{"formula": "AlCNSi", "sg": "P3m1, trigonal", "xc": "hybrid DFT (HSE06)", "volume per atom [Å3/atom]": 10.3}
{"formula": "(100) CoFeMnNi surface", "sg": "I-4m2, tetragonal", "case": "3.5 Å thick layer", "xc": "hybrid DFT (HSE06)", "remark": "doubtful: it includes the strain energy of another functional's geometry", "surface energy [J/m2]": 0.96}